According to PBE0-D3(BJ)/SMD//B3LYP-D4, the aqueous-phase breaking of the Si-Cl bond of Si(OH)3-Cl by the F⁻ ion (microsolvated by 3 extra waters, 1 mol/L etchant, associative route) (remark: this method missed its lab check) has a G(reactant complex) − G(separated reactants) at 25 °C of 0.3 kJ mol⁻¹, a free energy of the Si–F bond-forming transition state TS1 relative to the isolated reactants at 25 °C of 30.2 kJ mol⁻¹, a ΔG of the adduct intermediate with respect to the separate reactants at 25 °C of -2.6 kJ mol⁻¹, a ΔG(isolated reactants → transition state 2) for cleavage of the Si–Cl bond at 25 °C of 0.2 kJ mol⁻¹ and a Gibbs free energy of the product complex relative to the separated reactants at 25 °C of -76.0 kJ mol⁻¹. At the HISS level, an O vacancy near the interface of amorphous SiO2 on amorphous InGaZnO4 (model 2) (0.5 Å into the amorphous SiO2 from interface 2, at a site bonded to 1 Si + 2 Zn) (remark: one site in one model; includes a wider rearrangement of the stack; not converged with the cell's size; the same calculation in HSE06 missed its lab check) shows an E_t − E_v (+2/0), a-InGaZnO4 of 3.26 eV.